{"formula": "K2AgBi", "sg": "Cmcm", "case": "+0.75% uniaxial strain along [100]", "xc": "DFT-PBEsol", "reciprocal of the direction-averaged inverse hole effective mass [m0]": 1.286}
{"formula": "ordered CdS0.75Se0.25", "sg": "No. 160", "xc": "PBE+SOC", "reciprocal of the direction-averaged inverse hole effective mass [m0]": 0.292}
{"formula": "In2Zn3GeO8", "sg": "No. 8", "xc": "DFT-PBEsol", "reciprocal of the direction-averaged inverse hole effective mass [m0]": 3.089}
{"formula": "InScO3", "sg": "C2/m", "xc": "DFT-PBEsol", "reciprocal of the direction-averaged inverse hole effective mass [m0]": 2.696}
{"formula": "NbScMg2O6", "sg": "No. 123", "xc": "DFT-PBE", "remark": "doubtful", "reciprocal of the direction-averaged inverse hole effective mass [m0]": 1.825}
{"formula": "CsSrI3", "sg": "Pm-3m", "xc": "PBE+D3", "remark": "doubtful", "reciprocal of the direction-averaged inverse hole effective mass [m0]": 1.213}
{"formula": "MoSeTe", "sg": "P63mc", "xc": "PBE+D3(BJ)", "reciprocal of the direction-averaged inverse hole effective mass [m0]": 1.091, "shear modulus (VRH average) [GPa]": 41.41, "Hill-averaged Young's modulus [GPa]": 98.74, "C11 [GPa]": 159.2, "C12 [GPa]": 34.41}
{"formula": "HfSn3Se6S2", "case": "sheet, -0.75% biaxial strain in its plane", "xc": "DFT-PBEsol", "remark": "doubtful: the gap is so narrow that the bands may be inverted", "reciprocal of the direction-averaged inverse hole effective mass [m0]": 0.420}
{"formula": "rock-salt GaN", "case": "uniaxial [111] strain of +1.6%, laterally clamped", "experiment": "unstrained GaN (P63mc): hole mass = 0.6 m_e (300 K)", "xc": "DFT (r2SCAN)", "reciprocal of the direction-averaged inverse hole effective mass [m0]": 0.639, "strain energy [meV per atom]": 4.024, "uniaxial stress (tension positive) [GPa]": 8.540}
{"formula": "Y2ScInN4", "sg": "Cm", "case": "-2.25% uniaxial strain along [100]", "xc": "DFT (LDA)", "reciprocal of the direction-averaged inverse hole effective mass [m0]": 0.592}
{"formula": "ferroelectric TaLiO3", "case": "-0.5% [11-20] uniaxial strain", "xc": "DFT-PBEsol", "remark": "doubtful", "reciprocal of the direction-averaged inverse hole effective mass [m0]": 2.109}
{"formula": "TaScSr2O6", "sg": "No. 123", "xc": "DFT-PBEsol", "remark": "doubtful", "reciprocal of the direction-averaged inverse hole effective mass [m0]": 1.458}